DFT results

1. HfNH [F4̄3m], at 300 K: DFT (r2SCAN) lattice thermal conductivity (k_L) 37 W m⁻¹ K⁻¹, lattice thermal conductivity κ_l in the absence of isotopic disorder 37 W m⁻¹ K⁻¹, κ_ph with boundary scattering for 100 nm grains 18 W m⁻¹ K⁻¹, phononic thermal diffusivity 16 mm²/s, volumetric specific heat at constant volume 2.30 MJ/(m³ K), heat-capacity-weighted anharmonic linewidth (% of frequency) 0.89
2. NiPdGaF6 [C2/c], at 600 K: r2SCAN+U κ_ph ∥ a 2.0 W m⁻¹ K⁻¹, lattice contribution to the b-axis thermal conductivity 2.1 W m⁻¹ K⁻¹, LTC along the c-axis 0.84 W m⁻¹ K⁻¹
3. Ti2Sn [P63/mmc], at 600 K: DFT (r2SCAN) (remark: metallic, and in good metals electrons carry most of the heat; the lattice part leaves out scattering by electrons, so may be too high) lattice thermal conductivity (k_L) 6.1 W m⁻¹ K⁻¹, lattice thermal conductivity κ_l in the absence of isotopic disorder 6.3 W m⁻¹ K⁻¹, κ_ph with boundary scattering for 100 nm grains 4.8 W m⁻¹ K⁻¹, phononic thermal diffusivity 2.7 mm²/s, volumetric specific heat at constant volume 2.23 MJ/(m³ K), heat-capacity-weighted anharmonic linewidth (% of frequency) 1.8
4. Tl₂B₂Se₇ [C2/c], at 300 K: r2SCAN+rVV10 κ_ph ∥ a 0.62 W m⁻¹ K⁻¹, lattice contribution to the b-axis thermal conductivity 0.30 W m⁻¹ K⁻¹, LTC along the c-axis 0.51 W m⁻¹ K⁻¹
5. CaGeO₃ [C2/c], at 600 K: DFT (r2SCAN) lattice thermal conductivity (k_L) 2.7 W m⁻¹ K⁻¹, lattice thermal conductivity κ_l in the absence of isotopic disorder 2.7 W m⁻¹ K⁻¹, κ_ph with boundary scattering for 100 nm grains 2.4 W m⁻¹ K⁻¹, phononic thermal diffusivity 0.94 mm²/s, volumetric specific heat at constant volume 2.84 MJ/(m³ K), heat-capacity-weighted anharmonic linewidth (% of frequency) 4.2
6. LaInTeO₆ [P3̄1c], at 300 K: DFT (r2SCAN) lattice thermal conductivity (k_L) 5.8 W m⁻¹ K⁻¹, lattice thermal conductivity κ_l in the absence of isotopic disorder 5.8 W m⁻¹ K⁻¹, κ_ph with boundary scattering for 100 nm grains 4.0 W m⁻¹ K⁻¹, phononic thermal diffusivity 2.6 mm²/s, volumetric specific heat at constant volume 2.20 MJ/(m³ K), heat-capacity-weighted anharmonic linewidth (% of frequency) 1.4
7. Zn₂CrV₃O₈ [R3̄], at 600 K: r2SCAN+U lattice thermal conductivity (k_L) 11 W m⁻¹ K⁻¹, lattice thermal conductivity κ_l in the absence of isotopic disorder 11 W m⁻¹ K⁻¹, κ_ph with boundary scattering for 100 nm grains 6.7 W m⁻¹ K⁻¹, phononic thermal diffusivity 3.0 mm²/s, volumetric specific heat at constant volume 3.62 MJ/(m³ K), heat-capacity-weighted anharmonic linewidth (% of frequency) 2.0
8. RbBS3 [P21/c], at 300 K: DFT (r2SCAN) κ_ph ∥ a 0.59 W m⁻¹ K⁻¹, lattice contribution to the b-axis thermal conductivity 0.54 W m⁻¹ K⁻¹, LTC along the c-axis 1.8 W m⁻¹ K⁻¹
9. Rb₂Nb₃Cl₉ [C2/m], at 300 K: r2SCAN+rVV10 lattice thermal conductivity (k_L) 0.45 W m⁻¹ K⁻¹, lattice thermal conductivity κ_l in the absence of isotopic disorder 0.45 W m⁻¹ K⁻¹, κ_ph with boundary scattering for 100 nm grains 0.40 W m⁻¹ K⁻¹, phononic thermal diffusivity 0.30 mm²/s, volumetric specific heat at constant volume 1.47 MJ/(m³ K), heat-capacity-weighted anharmonic linewidth (% of frequency) 3.3
10. TlRaIO₆ [P312], at 600 K: DFT (r2SCAN) lattice thermal conductivity (k_L) 1.0 W m⁻¹ K⁻¹, lattice thermal conductivity κ_l in the absence of isotopic disorder 1.0 W m⁻¹ K⁻¹, κ_ph with boundary scattering for 100 nm grains 0.93 W m⁻¹ K⁻¹, phononic thermal diffusivity 0.47 mm²/s, volumetric specific heat at constant volume 2.21 MJ/(m³ K), heat-capacity-weighted anharmonic linewidth (% of frequency) 6.5
11. NaLiNb₂O₄ [P3̄m1], at 300 K: DFT (r2SCAN) κ_ph ∥ a 27 W m⁻¹ K⁻¹, lattice contribution to the b-axis thermal conductivity 27 W m⁻¹ K⁻¹, LTC along the c-axis 5.0 W m⁻¹ K⁻¹
12. CuInGa₄Te₈ [P4̄2m], at 300 K: r2SCAN+rVV10 lattice thermal conductivity (k_L) 4.4 W m⁻¹ K⁻¹, lattice thermal conductivity κ_l in the absence of isotopic disorder 4.4 W m⁻¹ K⁻¹, κ_ph with boundary scattering for 100 nm grains 2.6 W m⁻¹ K⁻¹, phononic thermal diffusivity 3.3 mm²/s, volumetric specific heat at constant volume 1.31 MJ/(m³ K), heat-capacity-weighted anharmonic linewidth (% of frequency) 1.4
13. CuPtF₆ [Cc], at 600 K: DFT (r2SCAN) κ_ph ∥ a 1.7 W m⁻¹ K⁻¹, lattice contribution to the b-axis thermal conductivity 1.7 W m⁻¹ K⁻¹, LTC along the c-axis 1.7 W m⁻¹ K⁻¹
14. Ag₂F₅ [P1̄], at 300 K: DFT (r2SCAN) lattice thermal conductivity (k_L) 1.2 W m⁻¹ K⁻¹, lattice thermal conductivity κ_l in the absence of isotopic disorder 1.2 W m⁻¹ K⁻¹, κ_ph with boundary scattering for 100 nm grains 1.2 W m⁻¹ K⁻¹, phononic thermal diffusivity 0.46 mm²/s, volumetric specific heat at constant volume 2.58 MJ/(m³ K), heat-capacity-weighted anharmonic linewidth (% of frequency) 6.1
15. CuAlSnS₄ [Imma], at 300 K: DFT (r2SCAN) κ_ph ∥ a 6.3 W m⁻¹ K⁻¹, lattice contribution to the b-axis thermal conductivity 6.7 W m⁻¹ K⁻¹, LTC along the c-axis 5.9 W m⁻¹ K⁻¹
16. Ba3Ge6O12N2 [P-3], at 600 K: DFT (r2SCAN) lattice thermal conductivity (k_L) 1.1 W m⁻¹ K⁻¹, lattice thermal conductivity κ_l in the absence of isotopic disorder 1.1 W m⁻¹ K⁻¹, κ_ph with boundary scattering for 100 nm grains 1.1 W m⁻¹ K⁻¹, phononic thermal diffusivity 0.46 mm²/s, volumetric specific heat at constant volume 2.49 MJ/(m³ K), heat-capacity-weighted anharmonic linewidth (% of frequency) 5.6